Compound, Space group, Case, Theory, Remark, Result
ZrSi4C2Ge3, #44, -, PBEsol, -, bulk modulus 113 GPa
MgNa2C2O6, #166, -, GW (G0W0@PBEsol), -, calculated minimum vertical band gap 6.835 eV
Zn3HgCdS5, #160, -, r2SCAN, doubtful, average electronic part of the relative permittivity 6.033; long-wavelength refractive index n∞ averaged over polarisation directions 2.456
MnAu2, Immm, on the lattice of MnPt2, AM05, -, calculated electronic band gap 0.00 eV